At the r2SCAN ΔSCF on r2SCAN+rVV10 geometries level, an N atom (bonded to 2 C and Hf; one of 2 alike) of intact adsorbed Hf(NMe2)4 on pristine (101̄0) facet of β-phase Si₃N₄ (0.76 nm⁻² coverage) (remark: its lab check passed, but had no case like this; at best metastable, as a reacted form is lower; a bond of the surface opens) shows a core-level N 1s binding energy (from the vacuum level of the adsorbate-free surface, calibrated to one measured line) of 404.52 eV, a core-level N 1s binding-energy shift (relative to the substrate's own line) of 1.01 eV, an initial-state part of the N 1s shift (relative to the substrate's own line) of 0.88 eV and a final-state (screening) part of the N 1s shift (relative to the substrate's own line) of 0.13 eV.

According to HSE06 ΔSCF on r2SCAN+rVV10 geometries, an N atom (bonded to 2 H and C) of intact adsorbed aniline on unpassivated Si(111) surface in the 2×2 adatom–rest-atom structure (0.65 nm⁻² coverage) (remark: the real surface's full reconstruction is left out) has a core-level N 1s binding energy (from the vacuum level of the adsorbate-free surface, calibrated to one measured line) of 404.14 eV.

At the PBEsol ΔSCF on r2SCAN+rVV10 geometries level, an N atom (in C7H12HfNO; bonded to 2 C and Hf; accepting an H bond from O) of the adsorbed product of the step O-Hf(C5H5)(NMe2)2* + H2O → O-Hf(C5H5)(NMe2)(OH)* + HNMe2 (earlier: HfCp(NMe2)3 binds at O-H and loses NMe2 as HNMe2) on hydroxylated monoclinic ZrO2(001), with 7.5 bridging OH per nm² (coverage 0.93 per nm²) (remark: its lab check passed, but had no case like this; the product may have lower forms) shows a core-level N 1s binding energy (from the vacuum level of the adsorbate-free surface, calibrated to one measured line) of 402.51 eV.

According to r2SCAN ΔSCF on r2SCAN+rVV10 geometries, an N atom (in C6H18N3Sn; bonded to 2 C and Sn, and to Zn of the surface; one of 2 alike) of the adsorbed product of the step Sn(NMe2)4 → Sn(NMe2)3* + NMe2* on bare wurtzite ZnO(10-10) (coverage 0.75 per nm²) (remark: its lab check passed, but had no case like this; the product may have lower forms) has a core-level N 1s binding energy (from the vacuum level of the adsorbate-free surface, calibrated to one measured line) of 404.04 eV.

According to PBEsol ΔSCF on r2SCAN+rVV10 geometries, an N atom (bonded to N and C) of intact adsorbed benzotriazole on hydroxylated anatase TiO2(001), with 4.7 terminal OH per nm² (coverage 0.78 per nm²) (remark: its lab check passed, but had no case like this; the real surface's full reconstruction is left out) has a core-level N 1s binding energy (from the vacuum level of the adsorbate-free surface, calibrated to one measured line) of 405.31 eV.

At the r2SCAN ΔSCF level, an added N atom (bonded to 3 Ti at 2.08 to 2.26 Å and 2 Hf at 2.09 to 2.25 Å; 1.5 Å outside the electrode's outer plane that the polarization points towards) at N on O's site (1.5 Å outside the electrode's outer plane that the polarization points towards) in a stack of TiN(111)/orthorhombic Hf₀.₅Zr₀.₅O₂/TiN(111) stack with 5.6 additional O atoms per nm² (remark: atoms' shifts narrowly missed their lab check; one small model of the interface; the oxide has a head-to-head domain wall) shows a core-level N 1s binding energy (from the Fermi level, calibrated to one measured line) of 397.24 eV and a core-level N 1s binding-energy shift (relative to the mean line inside the electrode without the defect) of 0.27 eV.

According to PBEsol ΔSCF on r2SCAN+rVV10 geometries, a surface N atom (bonded to H and 3 Al; level with the adsorbate-free surface's top heavy atom) beside the adsorbed product of the step N2H4 → NHNH2* + H* (N2H4 dissociates at a bond to H) on pristine AlN (101̄0) facet (1.08 nm⁻² coverage) (remark: its lab check passed, but had no case like this; the product may have lower forms) has a core-level N 1s binding energy (from the vacuum level of the adsorbate-free surface, calibrated to one measured line) of 402.43 eV and a core-level N 1s binding-energy shift (relative to the substrate's own line) of 1.07 eV.

According to PBEsol ΔSCF on r2SCAN+rVV10 geometries, an N atom (bonded to H and 2 Si, and to Hf of the surface) of intact adsorbed SiMe3(NHSiMe3) on amorphous HfO₂ with 6.7 F atoms/nm² (0.84 nm⁻² coverage) (remark: its lab check passed, but had no case like this; one small patch, and a learned potential made the glass; the surface is metastable, as it has a lower form) has a core-level N 1s binding energy (from the vacuum level of the adsorbate-free surface, calibrated to one measured line) of 404.05 eV.

At the r2SCAN ΔSCF on r2SCAN+rVV10 geometries level, an N atom (in C8H20N2Si; bonded to H, C and Si, and to Ru of the surface) of reacted SiH2(NHtBu)2 (split into C8H20N2Si (on O and Ru) and 2 × H (on Ru)) on Ru(0001) with one hcp-bound O atom per four top-layer Ru atoms (2×2 periodicity) (0.57 nm⁻² coverage) (remark: its lab check passed, but had no case like this; other products may be lower) shows a core-level N 1s binding energy (from the Fermi level, calibrated to one measured line) of 398.28 eV.

At the RPBE ΔSCF on r2SCAN+rVV10 geometries level, a surface N atom (bonded to 5 Ti, and to C of the adsorbate; level with the adsorbate-free surface's top heavy atom) beside intact adsorbed CH2 on pristine TiN (100) facet (0.86 nm⁻² coverage) (remark: its lab check passed, but had no case like this) shows a core-level N 1s binding energy (from the Fermi level, calibrated to one measured line) of 397.91 eV and a core-level N 1s binding-energy shift (relative to the substrate's own line) of 0.70 eV.

According to r2SCAN ΔSCF on r2SCAN+rVV10 geometries, an N atom (in C12H30N4W; bonded to 2 C and W, and to Ta of the surface) of reacted W(NtBu)2(NMe2)2 (split into C10H24N3W (on N and Ta) and C2H6N (on Ta)) on clean c-TaN(100) with a distorted structure (0.65 nm⁻² coverage) (remark: its lab check passed, but had no case like this; the thin slab distorts; the surface is metastable, as it has a lower form; the slab is probably too thin, so it may be 0.4 eV off; other products may be lower) has a core-level N 1s binding energy (from the Fermi level, calibrated to one measured line) of 398.76 eV, a core-level N 1s binding-energy shift (relative to the substrate's own line) of 0.33 eV, an initial-state part of the N 1s shift (relative to the substrate's own line) of -0.77 eV and a final-state (screening) part of the N 1s shift (relative to the substrate's own line) of 1.10 eV.

At the RPBE ΔSCF on r2SCAN+rVV10 geometries level, an N atom (in C6H18N3Sn; bonded to 2 C and Sn; one of 2 alike) of reacted Sn(NMe2)4 (split into C6H18N3Sn (on Cu) and C2H6N (on Cu)) on bare Cu(111) (coverage 0.67 per nm²) (remark: its lab check passed, but had no case like this; other products may be lower) shows a core-level N 1s binding energy (from the Fermi level, calibrated to one measured line) of 397.52 eV.

According to r2SCAN ΔSCF on r2SCAN+rVV10 geometries, an N atom (in C3H8N; bonded to 2 C, and to 2 Mo of the surface) of reacted Zr(NEtMe)4 (split into C9H24N3Zr (on Mo and O) and C3H8N (on Mo)) on Mo(110)-(2×1)-O (θ = 1/2, 3-fold hollow sites) (0.55 nm⁻² coverage) (remark: its lab check passed, but had no case like this; other products may be lower) has a core-level N 1s binding energy (from the Fermi level, calibrated to one measured line) of 398.11 eV.

At the PBEsol ΔSCF on r2SCAN+rVV10 geometries level, an N atom (bonded to 2 C and Hf; one of 2 alike) of intact adsorbed HfCp(NMe2)3 on pristine W(110) (0.88 nm⁻² coverage) (remark: its lab check passed, but had no case like this; partly dissociated, with a bond stretched by over 18%) shows a core-level N 1s binding energy (from the Fermi level, calibrated to one measured line) of 397.95 eV.

At the PBEsol ΔSCF on r2SCAN+rVV10 geometries level, an N atom (bonded to 2 C and Hf, and to In of the surface; one of 2 alike) of intact adsorbed HfCp(NMe2)3 on C-type (bixbyite) In₂O₃(111) without adsorbates (0.56 nm⁻² coverage) (remark: its lab check passed, but had no case like this; at best metastable, as a reacted form is lower) shows a core-level N 1s binding energy (from the vacuum level of the adsorbate-free surface, calibrated to one measured line) of 403.90 eV.

According to r2SCAN ΔSCF on r2SCAN+rVV10 geometries, an N atom (bonded to 3 H, and to Si of the surface; donating 2 H bonds to Cl) of intact adsorbed NH3 on Si₀.₅Ge₀.₅(100)-(2×1) with the dangling bond of every dimer atom saturated by one Cl (0.82 nm⁻² coverage) (remark: one random arrangement of the alloy) has a core-level N 1s binding energy (from the vacuum level of the adsorbate-free surface, calibrated to one measured line) of 405.64 eV.